DFT results

Compound, System, Theory, Remark, Bader charge of the attacked Sc [e], Bader charge of the leaving O [e]
Sc2O3 in the amorphous state, "reaction Sc-O + HF → Sc-F + H-O of one molecule with one Sc-O bond, at one 2.45 Å bond picked as typical, with the attacked Sc bonded to 7 O, and the leaving O to 5 Sc at angles of 89°, 89°, 92° and 155° to the bond, before the molecule comes", r2SCAN+rVV10, a learned potential made the glass, 2.07, -1.40